1. monoclinic HfO2(001)/amorphous SiO2 stack, O atom (bonded to 2 Hf at 1.90 to 1.92 Å with an angle of 141°; 2.7 Å from the defect's centre; 0.7 Å into the monoclinic HfO2 from the interface) at an O vacancy (charge 0; 3.4 Å into the monoclinic HfO2 from the interface) in a stack: HSE (remark: one small model of the interface) O IAO charge (ground state) -0.67 e
2. SiO2/Si0.75Ge0.25(110) strained to Si, O atom (bonded to 2 Si at 1.62 Å with an angle of 132°; 3.3 Å from the defect's centre; 2.4 Å into the amorphous SiO2 from the interface) at a Si dangling bond (backed by three Si, a centre of the Pb family) with added F (charge 0; 0.1 Å into the Si0.75Ge0.25 from the interface) in a stack: HSE (remark: one small model of the interface) O IAO charge (ground state) -0.91 e
3. amorphous HfO2 on amorphous InGa3Zn2O8, O atom (bonded to 1 H at 0.96 Å, 1 Ga at 1.85 Å and 1 In at 2.34 Å; bonded to the added H; 3.4 Å into the amorphous InGa3Zn2O8 from the interface) at C on O's site with added H (charge +7; 2.9 Å into the amorphous InGa3Zn2O8 from the interface) in a stack: HSE (remark: one small model of the interface; includes a wider rearrangement of the stack; an unsure alignment; atoms move off their sites) O IAO charge (ground state) -0.72 e
4. amorphous HfO2/amorphous InGaZnO4 heterostructure, O atom (bonded to 3 Hf at 2.04 to 2.13 Å; 2.7 Å from the defect's centre; 1.7 Å into the amorphous HfO2 from the interface) at an O vacancy with added H (charge +3; 2.7 Å into the amorphous HfO2 from the interface) in a stack: HSE (remark: one small model of the interface; includes a wider rearrangement of the stack; atoms move off their sites; the passivant doesn't stay bonded at the defect) O IAO charge (ground state) -0.75 e
5. amorphous HfO2/amorphous Al2O3 heterostructure, O atom (bonded to 4 Hf at 2.11 to 2.83 Å; 4.6 Å from the defect's centre; 5.9 Å into the amorphous HfO2 from the interface) at an O vacancy (charge +2; 5.1 Å into the amorphous HfO2 from the interface) in a stack: HSE (remark: one small model of the interface; includes a wider rearrangement of the stack) O IAO charge (ground state) -0.81 e
6. SiO2/Si(110), O atom (bonded to 2 Si at 1.60 to 1.68 Å with an angle of 124°; 3.2 Å from the defect's centre; 4.3 Å into the amorphous SiO2 from the interface) at a Si dangling bond (backed by two O and one Si) with added O (charge -1; 1.8 Å into the amorphous SiO2 from the interface) in a stack: HSE (remark: one small model of the interface) O IAO charge (ground state) -0.92 e
7. amorphous Al2O3/amorphous In3GaZn2O8 heterostructure, O atom (bonded to 3 Al at 1.76 to 1.91 Å; 2.7 Å from the defect's centre; 4.2 Å into the amorphous Al2O3 from the interface) at an O vacancy with added F (charge +1; 1.8 Å into the amorphous Al2O3 from the interface) in a stack: HSE (remark: one small model of the interface; includes a wider rearrangement of the stack) O IAO charge (ground state) -0.88 e
8. Al2O3 on Al0.25Ga0.75N(0001), O atom (bonded to 3 Al at 1.82 to 1.85 Å; 1.5 Å from the defect's centre; 3.7 Å into the amorphous Al2O3 from the interface at the Ga face (0001) of Al0.25Ga0.75N) at an O vacancy (charge +2; 2.7 Å into the amorphous Al2O3 from the interface at the Ga face (0001) of Al0.25Ga0.75N) in a stack: HSE (remark: one small model of the interface; the glass has partly ordered) O IAO charge (ground state) -0.89 e
9. Al2O3 film on the As-terminated In0.5Ga0.5As(001) substrate, added O atom (bonded to 1 Al at 1.72 Å and 1 Ga at 1.81 Å with an angle of 137°; 0.7 Å into the In0.5Ga0.5As from the interface) at an As dangling bond (backed by one Al, one Ga and one In) with O in place of the As (charge 0; 0.7 Å into the In0.5Ga0.5As from the interface) in a stack: HSE (remark: one small model of the interface; the alloy is an ordered stand-in) O IAO charge (ground state) -0.87 e
10. orthorhombic Hf0.5Zr0.5O2(100) film on an amorphous SiO2 substrate, O atom (bonded to 2 Si at 1.62 Å with an angle of 116°; 3.7 Å from the defect's centre; 1.7 Å into the amorphous SiO2 from the interface) at an O vacancy (charge +2; 0.6 Å into the amorphous SiO2 from the interface) in a stack: HSE (remark: one small model of the interface; the alloy is an ordered stand-in; includes a wider rearrangement of the stack; atoms move off their sites) O IAO charge (ground state) -0.90 e
11. Al2O3/4H-SiC(0001) interface, O atom (bonded to 1 C at 1.49 Å and 2 Al at 1.75 to 2.17 Å; 2.1 Å from the defect's centre; 0.6 Å into the amorphous Al2O3 from the interface at the C face (000-1) of 4H-SiC) at an O vacancy (charge +2; 1.8 Å into the amorphous Al2O3 from the interface at the C face (000-1) of 4H-SiC) in a stack: HSE (remark: one small model of the interface; includes a wider rearrangement of the stack; atoms move off their sites) O IAO charge (ground state) -0.64 e